- InGa3Sb2As2 (Pm): PBE0 (remark: doubtful: it includes the strain energy of another functional's geometry) mixing energy relative to InGa3Sb4 and InGa3As4 in the Pm structure 31.24 meV per atom